Simulation summary

Q: What does DFT (LDA) give for WC-type molybdenum monocarbide (external pressure of 3 GPa)?
A: The atomic volume is 9.9 Å3/atom.

Task: estimate the r2SCAN+D3(BJ) result for CuGaBTe4 [I-4].
Answer: density of states within about 0.2 eV of the Fermi energy 0.382 states/eV per atom

Q: What does DFT (r2SCAN) give for Ga3AlN4 [Cm]?
A: The reciprocal of the direction-averaged inverse hole effective mass is 0.519 mₑ.

Q: What does revPBE give for ScNb2VB4 (scandium niobium vanadium boride) [P1] (P1-ordered, unlike-pair fraction 50%) (remark: doubtful: it includes the strain energy of another functional's geometry)?
A: The total energy with respect to the Amm2-ordered phase is -18.39 meV per atom.

Q: What does DFT-PBEsol give for TaGeSi [P3212] ((11-20) biaxial strain, ε = -1%)?
A: The calculated band-gap energy is 0.00 eV.
Experiment gives unstrained TaGeSi (phase not stated) a band gap of 0 eV (metallic, no gap).

Task: estimate the HSE03 result for LaLuSc2O6 (lanthanum lutetium scandium oxide) [I-42m].
Answer: calculated band-gap energy 4.63 eV

Q: What does DFT-PBE give for AuGa2 intermetallic [Fm-3m]?
A: The a is 6.208 Å, the theoretical density is 9.338 g/cc and the mean nearest-neighbour distance is 2.688 Å.
In experiments on it, a = 6.07 Å (fluorite type (C1)).

Q: What does PBE+D3(BJ) give for ScVSe2Te2 [P-6m2] ((0001) biaxial strain, ε = +2%)?
A: The calculated band-gap energy is 0.00 eV.

Task: estimate the DFT-PBE result for HfZrGe2O8 [I-4] ((001) biaxial strain, ε = -3%).
Answer: electron band mass 0.86 mₑ

Task: estimate the PW91 result for a sheet of NiO (-2% biaxial strain in its plane).
Answer: density of states within about 0.2 eV of the Fermi energy 0.699 states/eV per atom, spin polarization near the Fermi level -36.62 % and maximum atom-resolved spin moment 0.834 μ_B

Task: estimate the hybrid DFT (HSE06) result for SiGe [R-3m] ((10-10) biaxial strain, ε = +1%).
Answer: calculated band-gap energy 0.86 eV
In experiments on Si0.5Ge0.5 (alloy, amorphous), the optical gap is 1.45 eV (film, hydrogenated a-Si,Ge:H, about 50 at.% Ge, glow discharge, Tauc plot).

Q: What does revTPSS give for K2OsCl4Br2 [Imm2] (external pressure of 2 GPa)?
A: The magnetic moment per atom is 0.22 Bohr magnetons per atom.

Q: What does PBE+U give for Co2FeAl3O8 (cobalt iron aluminum oxide) [R-3m]?
A: The atomic volume is 10.1 Å3/atom.

Q: What does PBE+D3(BJ) give for Cs2RbInF6 (cesium rubidium indium fluoride) [Fm-3m] (-4.5% strain applied along the [111] axis) (remark: doubtful)?
A: The reciprocal of the direction-averaged inverse hole effective mass is 1.886 mₑ.

Q: What does PBE+U give for CsRbMnO3 (cesium rubidium manganese oxide) [Cmce]?
A: The atomic volume is 22.0 Å3/atom.

Task: estimate the PET-OMat-S (machine-learned potential) result for Li4CoF7 (lithium cobalt fluoride) [F-43m] ((001) biaxial strain, ε = -0.75%).
Answer: atomic volume 12.1 Å3/atom